Relaxed structures from a DFT study of these cases:
- an O vacancy with 2 N in place of 2 O beside it near the interface of amorphous SiO2 on amorphous InGaZnO4
- an O vacancy near the interface of amorphous SiO2 on amorphous InGaZnO4

They can include metastable forms and reference structures, such as a clean host or a free molecule. Learned potentials proposed many of the starting structures, and made any amorphous part.

A periodic cell (Ga20In20N2O147Si35Zn20, charge +3, net moment 1 μB), relaxed in r2SCAN:
244
Lattice="11 0 0 0 11 0 0 0 26.3236" pbc="T T T"
Si 9.367 10.089 0.076
O 7.679 9.944 0.184
O 4.755 10.237 0.194
O 6.758 1.855 0.41
O 9.789 0.55 0.524
Zn 0.511 5.753 0.537
Zn 8.85 2.143 0.624
O 4.698 3.721 0.594
O 1.613 7.431 0.559
Ga 6.323 0.12 0.764
O 2.199 2.465 0.762
In 5.465 5.762 0.922
O 2.095 10.36 0.884
O 9.6 5.983 0.969
O 10.085 9.037 1.122
O 6.662 7.466 1.169
In 8.685 7.577 1.79
Ga 0.997 8.742 1.876
Zn 3.066 3.84 1.971
In 1.963 0.989 2.245
O 9.094 3.21 2.203
O 1.124 4.713 2.172
O 6.117 10.758 2.546
O 4.345 5.385 2.687
Zn 4.68 9.359 2.689
Ga 10.758 3.6 2.849
O 2.816 8.439 2.865
O 0.037 7.516 3.094
O 6.018 2.776 3.185
O 0.791 10.208 3.243
O 0.486 1.995 3.341
O 3.572 10.918 3.391
O 3.177 2.527 3.499
Zn 7.892 2.513 3.506
O 8.213 8.539 3.574
Ga 5.589 4.46 3.768
O 7.075 5.56 3.811
Zn 0.887 5.925 3.797
Zn 3.75 6.957 3.753
Zn 7.508 10.287 3.86
In 5.111 1.151 4.097
O 8.603 0.849 4.236
Ga 2.342 9.789 4.18
O 5.198 8.207 4.351
O 10.435 4.57 4.458
Zn 6.91 7.364 4.638
In 10.694 0.577 4.668
In 9.956 8.197 4.759
O 2.448 6.158 4.968
Ga 2.611 2.182 5.222
In 8.45 4.938 5.326
O 6.32 10.836 5.376
O 1.756 0.551 5.503
O 7.389 3.138 5.523
O 4.85 4.591 5.453
O 8.537 6.961 5.81
O 2.701 9.019 5.783
O 10.108 9.932 5.832
O 4.278 1.769 5.998
O 0.147 7.102 6.136
Zn 5.182 9.258 6.08
Zn 10.948 3.725 6.222
In 7.998 1.204 6.349
O 10.178 1.913 6.267
O 1.927 3.553 6.322
Ga 3.247 5.005 6.331
Ga 1.905 7.483 6.415
Ga 5.734 3.556 6.765
O 9.518 4.763 7.229
O 6.229 8.031 7.29
In 2.219 10.537 7.327
O 2.916 6.408 7.506
Ga 9.928 6.625 7.492
O 6.293 1.958 7.611
O 6.789 4.865 7.655
Zn 10.387 9.637 7.721
O 4.347 10.171 7.695
Ga 4.737 0.996 7.788
O 4.083 3.993 7.828
O 7.947 10.821 8.01
O 1.375 8.721 8.145
Ga 7.535 9.01 8.128
Zn 10.598 1.743 8.203
O 9.204 8.189 8.285
O 0.481 0.095 8.444
Ga 2.546 3.166 8.415
Zn 6.041 6.483 8.422
O 2.953 1.341 8.462
O 8.777 2.249 8.487
Ga 8.139 3.992 8.589
O 0.217 6.141 8.815
O 0.742 3.265 8.874
Ga 7.358 1.189 9.363
In 1.964 7.06 9.368
O 5.39 0.768 9.731
Ga 10.844 4.609 9.821
O 8.996 5.005 9.919
N 3.934 7.521 9.911
O 6.854 9.11 9.866
In 4.791 9.59 9.867
O 6.984 3.112 9.987
Zn 0.962 9.744 10.028
Zn 5.182 2.875 10.336
O 3.302 3.199 10.34
O 6.305 6.279 10.367
O 2.862 10.16 10.68
O 10.281 10.344 10.671
In 2.772 1.189 10.759
O 8.124 0.788 11.107
In 8.458 9.488 11.114
Ga 7.944 5.949 11.151
O 1.306 8.149 11.178
O 0.878 5.157 11.264
O 9.975 2.879 11.422
Ga 4.855 6.823 11.435
Ga 10.269 0.998 11.581
Zn 2.745 4.446 11.67
O 8.954 7.385 11.701
O 1.073 1.449 11.869
In 7.95 2.899 11.899
O 4.778 8.638 12.11
O 5.728 2.563 12.31
In 0.125 6.949 12.395
O 7.475 4.839 12.54
N 4.168 5.557 12.667
O 3.513 1.146 12.81
Zn 0.127 3.879 12.793
In 2.68 8.976 12.774
O 7.547 9.478 13.011
O 9.862 0.079 13.236
Si 4.977 1.521 13.373
O 2.057 4.281 13.541
O 2.032 7.03 13.549
O 5.842 0.194 13.623
Zn 7.848 0.31 13.581
O 10.225 5.491 13.598
Ga 5.716 9.237 13.646
In 5.73 4.491 13.702
Zn 8.472 7.878 13.679
O 10.368 8.459 13.672
O 1.307 10.282 13.798
In 1.67 1.467 13.934
O 8.2 2.162 13.945
Si 2.874 5.673 13.903
Si 10.727 9.969 14.086
O 10.862 2.559 14.22
O 6.473 7.656 14.398
O 4.939 2.666 14.53
O 3.992 9.273 14.543
Si 9.424 2.558 14.978
Si 9.742 5.466 15.15
O 8.592 6.647 15.324
O 3.485 5.642 15.404
O 9.077 4.048 15.489
O 6.35 5.192 15.462
Si 6.929 6.653 15.612
O 10.267 10.141 15.626
O 2.427 1.85 15.754
O 10.986 5.726 16.119
O 9.527 1.581 16.245
Si 3.995 9.639 16.151
O 5.312 10.564 16.293
O 7.819 10.69 16.528
Si 9.401 0.026 16.668
O 2.681 10.416 16.657
O 4.394 3.679 16.949
Si 3.582 5.066 16.942
Si 2.491 0.979 17.113
O 6.631 7.276 17.059
O 4.218 8.355 17.073
Si 6.444 0.144 17.283
O 6.258 1.752 17.365
O 2.067 4.871 17.49
Si 0.568 5.477 17.606
Si 4.939 2.526 17.934
Si 5.24 7.413 17.899
O 1.151 1.141 17.987
O 3.748 1.426 18.038
O 4.426 6.021 17.95
O 9.931 10.765 18.155
O 0.614 6.944 18.28
O 10.601 4.502 18.468
O 6.375 10.519 18.767
Si 10.933 0.751 18.975
O 10.042 2.054 19.324
O 5.708 8.03 19.323
O 5.329 3.15 19.373
Si 1.131 7.345 19.746
O 2.61 8.006 19.665
Si 10.35 3.567 19.772
Si 5.815 9.552 19.931
O 0.493 0.034 20.296
O 3.128 4.104 20.413
O 0.138 8.419 20.435
O 4.293 9.905 20.363
O 0.68 3.478 20.678
Si 4.703 3.89 20.655
O 9.142 4.136 20.719
O 1.23 6.014 20.65
O 5.316 5.375 20.889
Si 3.308 8.758 20.927
Si 1.762 4.569 21.116
Si 0.614 9.743 21.254
O 6.68 9.703 21.281
O 4.066 7.629 21.824
O 2.138 9.498 21.76
O 4.952 3.017 21.994
Si 5.048 6.383 22.125
Si 8.835 3.948 22.295
O 7.532 3.039 22.54
O 6.506 6.944 22.504
O 10.73 9.959 22.566
O 1.948 4.649 22.717
O 6.025 0.824 22.812
Si 6.683 10.346 22.789
O 8.938 8.045 22.869
Si 6.091 2.418 22.967
O 10.161 3.36 23.016
O 8.583 5.388 23.092
O 8.251 10.594 23.14
Si 7.905 6.881 23.259
O 4.407 5.511 23.367
Si 9.426 9.525 23.368
Si 2.955 4.995 23.915
O 5.994 9.394 23.884
O 5.774 2.835 24.513
Si 10.613 3.36 24.572
O 0.778 2.28 24.842
O 3.004 3.634 24.82
O 2.382 6.272 24.765
O 7.652 6.944 24.878
O 9.785 9.527 24.946
O 2.863 9.033 25.129
O 3.021 0.852 25.205
O 10.938 4.862 25.16
O 9.189 3.107 25.358
Si 2.284 2.31 25.46
In 8.747 5.223 25.589
In 6.195 8.423 25.634
Si 2.797 7.509 25.726
Si 3.17 10.407 25.965
Si 5.979 3.169 26.076
O 4.355 7.221 26.187
O 6.925 4.505 26.291

A periodic cell (Ga20In20N2O147Si35Zn20, charge +4), relaxed in r2SCAN:
244
Lattice="11 0 0 0 11 0 0 0 26.3236" pbc="T T T"
Si 9.292 10.097 0.104
O 7.607 9.978 0.182
O 4.703 10.261 0.161
O 6.717 1.886 0.417
O 9.736 0.557 0.537
Zn 0.461 5.786 0.507
O 1.543 7.473 0.529
Zn 8.805 2.155 0.599
O 4.654 3.748 0.586
Ga 6.256 0.155 0.741
O 2.165 2.501 0.73
O 2.035 10.393 0.837
In 5.41 5.794 0.893
O 9.55 6.006 0.968
O 6.619 7.482 1.158
O 9.987 9.046 1.162
Ga 0.909 8.77 1.846
Zn 3.028 3.861 1.95
In 8.614 7.559 1.857
O 1.061 4.728 2.133
In 1.893 1.018 2.189
O 9.029 3.234 2.175
O 6.052 10.799 2.524
Zn 4.614 9.392 2.645
O 4.31 5.408 2.664
Ga 10.687 3.63 2.819
O 2.733 8.47 2.825
O 10.957 7.545 3.091
O 5.982 2.838 3.181
O 0.712 10.249 3.184
O 0.438 2.036 3.319
O 3.506 10.941 3.346
O 3.135 2.529 3.454
Zn 7.837 2.54 3.477
O 8.124 8.54 3.639
Zn 0.801 5.936 3.73
Zn 3.691 6.988 3.674
Ga 5.552 4.519 3.774
Zn 7.443 10.304 3.825
O 7.013 5.638 3.909
In 5.035 1.2 4.041
Ga 2.258 9.831 4.128
O 8.532 0.883 4.206
O 5.126 8.234 4.29
O 10.334 4.6 4.426
In 10.627 0.607 4.617
Zn 6.831 7.417 4.838
In 9.915 8.221 4.778
O 2.384 6.133 4.856
Ga 2.529 2.183 5.17
O 6.249 10.885 5.317
O 4.784 4.561 5.442
In 8.384 4.957 5.386
O 1.679 0.554 5.456
O 7.306 3.152 5.578
O 2.553 9.04 5.721
O 10.03 9.984 5.789
O 8.547 6.98 5.865
O 4.197 1.782 5.965
Zn 5.094 9.302 5.987
O 0.141 7.144 6.144
O 10.125 1.929 6.246
O 1.826 3.567 6.196
Zn 10.879 3.742 6.164
Ga 3.146 4.933 6.238
In 7.917 1.193 6.319
Ga 1.917 7.433 6.258
Ga 5.648 3.511 6.771
O 6.162 7.925 7.054
O 9.509 4.798 7.273
O 2.998 6.433 7.337
In 2.051 10.521 7.291
Ga 9.963 6.671 7.513
O 6.166 1.844 7.609
O 4.227 10.089 7.572
Ga 4.595 0.898 7.712
O 6.616 4.867 7.721
Zn 9.928 9.936 7.719
O 3.977 3.997 7.795
O 7.885 10.654 7.905
Ga 7.439 8.783 8.063
Zn 10.523 1.808 8.207
Zn 5.386 6.398 8.235
O 8.639 2.206 8.346
O 9.198 8.196 8.294
O 1.533 8.757 8.295
O 0.303 0.084 8.415
O 2.879 1.287 8.468
Ga 2.578 3.115 8.559
Ga 8.007 3.963 8.609
O 0.329 6.205 8.815
O 0.748 3.268 8.9
Ga 7.115 1.111 9.235
In 2.198 7.04 9.282
O 5.216 0.478 9.667
Ga 10.818 4.685 9.675
N 4.251 7.192 9.686
O 6.836 8.796 9.818
In 4.744 9.34 9.756
O 6.905 2.988 9.932
O 8.984 4.909 9.902
Zn 0.932 9.622 9.959
O 3.404 3.226 10.383
Zn 5.293 3.773 10.585
O 7.845 0.493 10.841
In 3.373 1.09 10.781
O 6.227 5.594 10.794
O 2.89 10.092 10.768
O 10.383 10.261 10.846
O 1.42 7.997 11.121
In 8.41 9.446 11.064
O 9.832 2.511 11.329
Ga 8.002 5.681 11.305
O 0.566 4.926 11.381
Ga 4.88 6.709 11.396
Zn 1.962 3.626 11.633
Ga 10.613 0.899 11.693
O 8.927 7.224 11.73
O 1.377 1.67 11.823
In 7.816 2.38 11.817
O 4.86 8.478 12.096
O 5.712 2.513 12.264
In 0.198 6.909 12.36
Zn 10.264 3.907 12.635
O 7.918 4.402 12.658
In 2.775 9.037 12.698
O 3.613 1.071 12.949
N 4.447 5.498 12.985
O 3.07 4.599 13.072
O 7.696 9.435 13.065
O 9.989 0.116 13.329
O 5.967 0.129 13.539
Si 5.099 1.497 13.466
O 2.179 7.113 13.56
O 10.462 8.431 13.62
Ga 5.816 9.178 13.581
O 10.344 5.551 13.699
Zn 8.565 7.793 13.662
O 1.375 10.277 13.773
In 6.148 4.118 13.949
Zn 7.92 0.149 14.015
In 1.74 1.415 13.99
O 8.259 2.052 14.047
O 10.92 2.675 14.05
Si 3.148 5.954 14.064
Si 10.806 9.92 14.1
O 6.526 7.571 14.346
O 4.1 9.244 14.504
O 5.168 2.474 14.716
Si 9.556 2.535 14.953
Si 9.815 5.47 15.233
O 8.643 6.633 15.375
O 9.167 4.018 15.494
O 6.392 5.207 15.591
O 3.378 5.748 15.604
Si 6.976 6.671 15.637
O 10.315 10.027 15.646
O 2.185 1.976 15.847
Si 4.08 9.697 16.093
O 9.849 1.547 16.186
O 0.058 5.742 16.188
O 5.416 10.599 16.237
O 7.909 10.863 16.389
O 2.756 10.521 16.486
Si 9.528 0.03 16.65
O 4.375 3.757 17.038
O 6.649 7.383 17.032
Si 2.481 1.019 17.11
Si 3.575 5.133 17.125
O 4.247 8.454 17.088
Si 6.515 0.225 17.234
O 6.299 1.819 17.374
O 2.075 4.947 17.697
Si 0.568 5.547 17.708
Si 4.956 2.559 17.944
Si 5.278 7.508 17.907
O 3.783 1.44 17.982
O 4.469 6.121 18.036
O 1.229 0.997 18.119
O 9.929 10.771 18.171
O 0.574 7.036 18.329
O 10.551 4.579 18.507
O 6.494 10.548 18.698
Si 10.926 0.748 19.029
O 10.06 2.092 19.27
O 5.78 8.103 19.324
O 5.34 3.131 19.408
O 2.615 8.12 19.642
Si 10.318 3.598 19.776
Si 1.159 7.417 19.777
Si 5.888 9.633 19.894
O 4.358 9.988 20.306
O 0.349 0.078 20.419
O 3.111 4.054 20.407
O 0.176 8.449 20.534
O 1.321 6.055 20.622
O 0.642 3.533 20.686
Si 4.688 3.888 20.669
O 9.09 4.133 20.711
O 5.26 5.393 20.879
Si 3.35 8.865 20.889
Si 1.766 4.588 21.102
Si 0.636 9.787 21.337
O 6.738 9.792 21.25
O 2.203 9.633 21.732
O 4.082 7.711 21.779
O 4.927 3.04 22.023
Si 5.024 6.435 22.092
Si 8.803 3.977 22.291
O 6.498 6.975 22.448
O 7.504 3.072 22.558
O 1.935 4.679 22.703
O 10.815 9.92 22.702
O 6.042 0.85 22.836
Si 6.732 10.393 22.773
O 8.924 8.071 22.869
Si 6.072 2.445 22.984
O 10.132 3.388 23.004
O 8.562 5.42 23.081
O 8.305 10.634 23.123
Si 7.877 6.911 23.237
O 4.377 5.591 23.354
Si 9.44 9.527 23.401
Si 2.938 5.037 23.899
O 6.054 9.408 23.85
O 5.743 2.861 24.524
Si 10.582 3.397 24.555
O 0.754 2.327 24.818
O 2.993 3.673 24.8
O 2.342 6.296 24.761
O 7.594 6.96 24.853
O 9.716 9.504 24.992
O 10.889 4.908 25.137
O 2.815 9.063 25.093
O 2.99 0.888 25.171
Si 2.262 2.35 25.429
O 9.166 3.143 25.356
In 8.697 5.26 25.577
In 6.166 8.449 25.623
Si 2.744 7.547 25.708
Si 3.118 10.439 25.927
Si 5.943 3.199 26.082
O 4.301 7.269 26.184
O 6.887 4.533 26.3

A periodic cell (Ga20In20N2O147Si35Zn20, charge +4), relaxed in r2SCAN:
244
Lattice="11 0 0 0 11 0 0 0 26.3236" pbc="T T T"
Si 9.293 10.097 0.1
O 7.607 9.971 0.178
O 4.694 10.257 0.218
O 6.714 1.886 0.416
Zn 0.466 5.782 0.538
O 1.552 7.464 0.546
O 9.72 0.558 0.55
Zn 8.805 2.166 0.632
O 4.652 3.751 0.588
Ga 6.266 0.154 0.757
O 2.165 2.5 0.755
In 5.415 5.791 0.915
O 2.023 10.387 0.866
O 9.555 6.001 0.996
O 6.627 7.481 1.178
O 9.995 9.046 1.157
In 8.624 7.564 1.879
Ga 0.925 8.774 1.858
Zn 3.041 3.862 1.972
In 1.914 1.021 2.224
O 9.043 3.238 2.211
O 1.081 4.739 2.169
O 6.086 10.808 2.545
Zn 4.641 9.397 2.638
O 4.325 5.41 2.691
O 2.767 8.469 2.83
Ga 10.709 3.639 2.85
O 10.975 7.548 3.1
O 6.007 2.845 3.206
O 0.734 10.24 3.224
O 0.445 2.033 3.331
O 3.535 10.942 3.36
O 3.158 2.53 3.478
Zn 7.861 2.541 3.529
Zn 3.714 6.997 3.714
O 8.147 8.549 3.661
Ga 5.576 4.527 3.796
Zn 0.841 5.956 3.78
O 7.033 5.657 3.929
Zn 7.463 10.311 3.86
In 5.063 1.202 4.069
Ga 2.296 9.818 4.138
O 8.555 0.884 4.254
O 5.161 8.243 4.302
O 10.369 4.609 4.458
In 10.659 0.619 4.657
In 9.944 8.242 4.787
O 2.411 6.186 4.912
Zn 6.85 7.429 4.884
Ga 2.581 2.199 5.208
In 8.418 4.973 5.39
O 6.269 10.879 5.353
O 1.715 0.575 5.481
O 4.814 4.579 5.464
O 7.348 3.166 5.597
O 2.652 9.053 5.734
O 10.063 9.992 5.823
O 8.568 7 5.88
O 4.245 1.788 6.003
Zn 5.076 9.305 6.008
O 1.875 3.59 6.214
Zn 10.927 3.761 6.206
O 0.155 7.154 6.153
O 10.15 1.951 6.275
Ga 3.179 4.977 6.264
In 7.949 1.21 6.371
Ga 1.919 7.506 6.375
Ga 5.689 3.544 6.799
O 6.191 7.924 7.055
O 9.52 4.814 7.282
In 2.132 10.547 7.302
O 2.97 6.423 7.402
Ga 9.986 6.689 7.538
O 4.281 10.124 7.62
O 6.23 1.892 7.654
O 6.685 4.893 7.732
Ga 4.669 0.933 7.784
O 4.03 4.027 7.821
Zn 9.992 9.942 7.756
Ga 7.458 8.833 8.032
O 7.946 10.688 7.958
Zn 10.592 1.806 8.214
O 1.569 8.727 8.223
O 9.206 8.216 8.315
O 0.394 0.09 8.417
O 8.715 2.217 8.415
Zn 5.522 6.399 8.399
O 2.934 1.328 8.506
Ga 2.611 3.159 8.571
Ga 8.111 4.003 8.589
O 0.777 3.299 8.845
O 0.32 6.212 8.831
In 2.185 7.036 9.325
Ga 7.169 1.169 9.352
O 5.291 0.532 9.71
Ga 10.898 4.673 9.744
N 4.251 7.254 9.721
O 6.843 8.834 9.785
In 4.773 9.403 9.819
O 7.001 3.061 9.947
O 9.049 4.916 9.953
Zn 1.012 9.665 9.954
O 3.468 3.268 10.382
Zn 5.367 3.793 10.557
O 6.217 5.733 10.579
O 2.909 10.096 10.742
O 10.373 10.279 10.714
In 3.251 1.136 10.798
O 7.98 0.613 10.981
In 8.469 9.428 10.953
O 1.405 8.047 11.113
Ga 7.99 5.789 11.241
O 0.856 5.043 11.293
O 10.006 2.651 11.417
Ga 4.848 6.739 11.462
Ga 10.598 0.902 11.616
O 8.949 7.295 11.678
O 1.357 1.472 11.812
Zn 2.687 4.309 11.758
In 7.976 2.687 11.851
O 4.845 8.539 12.104
O 5.797 2.523 12.221
In 0.197 6.907 12.364
O 7.613 4.638 12.626
Zn 0.057 3.818 12.724
N 4.231 5.464 12.739
In 2.743 8.975 12.744
O 3.679 1.092 12.904
O 7.642 9.42 12.908
O 9.96 0.047 13.224
Si 5.159 1.539 13.41
Zn 7.976 0.211 13.511
O 2.106 7.01 13.516
O 6.006 0.158 13.572
O 2.087 4.268 13.6
O 10.283 5.46 13.579
Zn 8.54 7.842 13.634
O 10.437 8.421 13.629
Ga 5.785 9.23 13.601
In 5.823 4.339 13.802
O 1.366 10.267 13.791
In 1.817 1.472 13.923
O 8.271 2.048 13.948
Si 2.925 5.658 13.942
O 10.925 2.514 14.143
Si 10.797 9.919 14.091
O 6.591 7.71 14.406
O 4.071 9.292 14.509
O 5.144 2.56 14.635
Si 9.505 2.495 14.949
Si 9.792 5.419 15.13
O 8.652 6.61 15.305
O 9.129 3.989 15.437
O 6.353 5.258 15.491
O 3.483 5.678 15.453
Si 7.001 6.688 15.625
O 10.269 10.063 15.612
O 2.275 1.907 15.824
O 0.027 5.681 16.108
Si 4.065 9.685 16.114
O 9.674 1.537 16.221
O 5.365 10.629 16.262
O 7.866 10.731 16.54
O 2.732 10.456 16.586
Si 9.459 10.996 16.665
O 4.414 3.731 16.993
Si 3.601 5.111 16.994
Si 2.5 0.987 17.126
O 6.698 7.317 17.068
O 4.293 8.413 17.053
Si 6.484 0.195 17.277
O 6.309 1.8 17.389
O 2.091 4.927 17.556
Si 0.572 5.49 17.62
Si 4.972 2.555 17.937
Si 5.295 7.46 17.894
O 3.788 1.442 17.998
O 4.463 6.082 17.966
O 1.224 1.075 18.099
O 9.985 10.735 18.153
O 0.562 6.968 18.274
O 10.601 4.505 18.465
O 6.382 10.553 18.755
Si 10.936 0.738 19.01
O 10.045 2.056 19.294
O 5.745 8.066 19.326
O 5.329 3.146 19.399
O 2.575 8.04 19.637
Si 1.1 7.366 19.735
Si 10.34 3.569 19.765
Si 5.816 9.592 19.919
O 4.283 9.922 20.332
O 0.415 0.055 20.378
O 3.115 4.119 20.413
O 0.119 8.431 20.456
O 1.219 6.027 20.624
O 0.663 3.487 20.681
Si 4.687 3.898 20.665
O 9.123 4.129 20.705
O 5.308 5.38 20.897
Si 3.292 8.779 20.897
Si 1.745 4.585 21.107
Si 0.597 9.742 21.293
O 6.662 9.753 21.282
O 2.137 9.521 21.75
O 4.042 7.644 21.788
O 4.915 3.029 22.011
Si 5.022 6.403 22.114
Si 8.806 3.965 22.281
O 7.503 3.057 22.531
O 6.471 6.986 22.499
O 10.745 9.927 22.633
O 1.919 4.683 22.709
O 6.011 0.85 22.846
Si 6.676 10.381 22.791
O 8.908 8.057 22.879
Si 6.066 2.446 22.976
O 10.126 3.382 23.02
O 8.545 5.406 23.071
O 8.251 10.612 23.137
Si 7.869 6.893 23.251
O 4.376 5.547 23.365
Si 9.407 9.524 23.393
Si 2.927 5.022 23.908
O 5.992 9.42 23.889
O 5.754 2.88 24.518
Si 10.574 3.39 24.572
O 0.742 2.316 24.846
O 2.977 3.658 24.808
O 2.348 6.288 24.771
O 7.607 6.95 24.871
O 9.724 9.527 24.978
O 2.819 9.058 25.122
O 2.984 0.878 25.204
O 10.886 4.9 25.16
O 9.159 3.139 25.376
Si 2.252 2.341 25.454
In 8.703 5.256 25.604
In 6.17 8.434 25.64
Si 2.751 7.536 25.723
Si 3.115 10.431 25.961
Si 5.943 3.202 26.082
O 4.31 7.258 26.195
O 6.89 4.532 26.319

A periodic cell (Ga20In20N2O147Si35Zn20, charge +4), relaxed in r2SCAN:
244
Lattice="11 0 0 0 11 0 0 0 26.3236" pbc="T T T"
Si 9.293 10.115 0.099
O 7.609 9.986 0.175
O 4.702 10.273 0.174
O 6.72 1.905 0.42
O 9.728 0.574 0.543
Zn 0.456 5.802 0.523
O 1.541 7.485 0.518
Zn 8.812 2.18 0.614
O 4.655 3.762 0.596
Ga 6.265 0.17 0.736
O 2.173 2.513 0.744
O 2.03 10.405 0.837
In 5.405 5.807 0.899
O 9.544 6.024 0.97
O 6.606 7.503 1.166
O 9.992 9.062 1.156
In 8.608 7.583 1.846
Ga 0.913 8.783 1.833
Zn 3.028 3.881 1.96
O 1.073 4.752 2.149
In 1.905 1.028 2.2
O 9.046 3.263 2.191
O 6.071 10.812 2.519
Zn 4.636 9.397 2.618
O 4.315 5.421 2.68
Ga 10.711 3.643 2.831
O 2.762 8.474 2.796
O 10.98 7.552 3.081
O 5.996 2.845 3.196
O 0.731 10.252 3.191
O 0.445 2.039 3.312
O 3.517 10.957 3.336
Zn 7.852 2.532 3.47
O 3.141 2.567 3.483
O 8.146 8.544 3.642
Zn 3.698 7.009 3.697
Ga 5.556 4.525 3.779
Zn 0.83 5.962 3.764
Zn 7.458 10.309 3.823
O 7.02 5.638 3.917
In 5.053 1.199 4.038
Ga 2.287 9.812 4.101
O 8.555 0.884 4.214
O 5.147 8.248 4.274
O 10.393 4.588 4.463
In 10.653 0.619 4.627
Zn 6.848 7.422 4.833
In 9.944 8.226 4.768
O 2.399 6.174 4.893
Ga 2.573 2.205 5.198
O 6.257 10.887 5.312
In 8.426 4.954 5.352
O 1.704 0.596 5.466
O 4.79 4.566 5.462
O 7.33 3.164 5.593
O 2.599 9.055 5.702
O 10.088 9.98 5.792
O 8.576 6.974 5.856
O 4.249 1.826 5.973
Zn 5.091 9.316 5.966
O 0.163 7.119 6.128
Zn 10.917 3.735 6.217
Ga 3.166 5.002 6.212
In 7.941 1.19 6.316
O 10.153 1.931 6.264
O 1.915 3.571 6.334
Ga 1.909 7.519 6.401
Ga 5.689 3.499 6.745
O 6.175 7.938 7.029
O 9.503 4.794 7.271
In 2.07 10.536 7.275
O 3.043 6.425 7.37
Ga 9.955 6.675 7.486
O 6.198 1.826 7.598
O 4.243 10.094 7.57
Ga 4.613 0.904 7.713
O 6.604 4.868 7.749
Zn 9.944 9.924 7.718
O 4.107 3.98 7.948
O 7.919 10.655 7.894
Ga 7.446 8.799 8.049
Zn 10.524 1.769 8.23
Zn 5.364 6.488 8.2
O 1.548 8.698 8.182
O 9.197 8.19 8.29
O 0.337 0.052 8.426
O 2.881 1.296 8.416
O 8.649 2.203 8.37
Ga 2.536 3.115 8.473
Ga 8.041 3.973 8.577
O 0.329 6.197 8.793
O 0.712 3.268 8.877
Ga 7.118 1.138 9.236
In 2.169 7.042 9.324
O 5.212 0.503 9.658
Ga 10.806 4.688 9.669
N 4.216 7.233 9.688
Zn 5.185 3.991 9.846
O 6.822 8.829 9.795
In 4.732 9.371 9.756
O 6.846 3.026 9.894
O 8.977 4.912 9.898
Zn 0.951 9.669 9.937
O 3.353 3.241 10.326
O 6.203 5.673 10.655
O 2.865 10.139 10.728
In 3.402 1.144 10.779
O 10.361 10.294 10.816
O 7.824 0.53 10.853
In 8.4 9.468 11.04
O 1.383 8.04 11.107
O 9.788 2.542 11.337
Ga 7.952 5.707 11.258
O 0.561 4.951 11.367
Ga 4.868 6.731 11.383
Zn 1.97 3.658 11.6
Ga 10.578 0.928 11.681
O 8.904 7.236 11.702
O 1.355 1.701 11.824
In 7.745 2.464 11.78
O 4.833 8.511 12.085
O 5.705 2.443 12.327
In 0.164 6.929 12.344
Zn 10.283 3.908 12.631
O 7.821 4.461 12.628
In 2.754 9.079 12.682
O 3.599 0.977 12.944
O 3.051 4.651 13.039
N 4.418 5.555 12.969
O 7.661 9.434 13.028
O 9.955 0.115 13.308
Si 5.066 1.449 13.498
O 2.143 7.149 13.546
O 5.948 0.099 13.649
Zn 8.524 7.789 13.634
O 10.419 8.435 13.611
Ga 5.785 9.173 13.593
O 10.321 5.55 13.682
O 1.337 10.283 13.766
Zn 7.92 0.172 13.917
In 6.026 4.124 13.855
In 1.72 1.418 13.968
O 8.236 2.068 14.024
O 10.898 2.669 14.055
Si 3.116 5.994 14.051
Si 10.77 9.923 14.092
O 6.496 7.561 14.318
O 4.063 9.232 14.515
O 5.033 2.49 14.708
Si 9.522 2.537 14.945
Si 9.783 5.471 15.216
O 8.603 6.624 15.348
O 9.146 4.02 15.488
O 6.352 5.175 15.52
O 3.346 5.756 15.587
Si 6.935 6.637 15.6
O 10.276 10.033 15.635
O 2.186 1.97 15.827
Si 4.04 9.685 16.103
O 9.806 1.547 16.179
O 0.016 5.756 16.182
O 5.37 10.586 16.275
O 7.874 10.851 16.412
O 2.718 10.513 16.499
Si 9.489 0.031 16.647
O 4.349 3.763 17.028
O 6.6 7.338 17
Si 2.459 1.02 17.103
Si 3.539 5.135 17.109
O 4.204 8.433 17.087
Si 6.486 0.224 17.242
O 6.266 1.821 17.357
O 2.038 4.94 17.674
Si 0.533 5.547 17.697
Si 4.931 2.566 17.935
Si 5.246 7.495 17.896
O 3.753 1.45 17.979
O 4.428 6.112 18.038
O 1.197 1.032 18.098
O 9.915 10.773 18.162
O 0.551 7.032 18.329
O 10.525 4.576 18.503
O 6.474 10.57 18.717
Si 10.905 0.755 19.018
O 10.034 2.092 19.279
O 5.77 8.106 19.299
O 5.321 3.138 19.397
O 2.594 8.107 19.643
Si 10.303 3.598 19.779
Si 1.134 7.411 19.777
Si 5.867 9.631 19.891
O 4.335 9.978 20.297
O 0.355 0.079 20.397
O 3.103 4.073 20.408
O 0.155 8.451 20.528
O 1.289 6.053 20.629
O 0.636 3.528 20.678
Si 4.68 3.897 20.663
O 9.085 4.14 20.722
O 5.264 5.398 20.874
Si 3.331 8.855 20.886
Si 1.752 4.589 21.103
Si 0.622 9.79 21.324
O 6.71 9.782 21.254
O 2.185 9.623 21.731
O 4.074 7.707 21.774
O 4.925 3.048 22.016
Si 5.021 6.435 22.09
Si 8.8 3.983 22.303
O 6.492 6.98 22.455
O 7.502 3.078 22.571
O 1.926 4.675 22.704
O 10.794 9.941 22.684
O 6.028 0.858 22.831
Si 6.711 10.396 22.771
O 8.919 8.079 22.872
Si 6.065 2.452 22.985
O 10.132 3.4 23.014
O 8.556 5.428 23.091
O 8.284 10.638 23.119
Si 7.871 6.92 23.242
O 4.372 5.587 23.347
Si 9.428 9.54 23.396
Si 2.931 5.045 23.895
O 6.031 9.42 23.854
O 5.732 2.867 24.526
Si 10.583 3.41 24.566
O 2.339 6.315 24.743
O 0.753 2.338 24.835
O 2.987 3.69 24.81
O 7.592 6.977 24.859
O 9.719 9.53 24.985
O 10.892 4.92 25.15
O 2.819 9.078 25.093
O 2.992 0.903 25.18
Si 2.263 2.364 25.44
O 9.165 3.158 25.364
In 8.698 5.273 25.579
In 6.158 8.458 25.622
Si 2.742 7.558 25.699
Si 3.118 10.452 25.932
Si 5.94 3.214 26.082
O 4.298 7.274 26.178
O 6.881 4.551 26.294
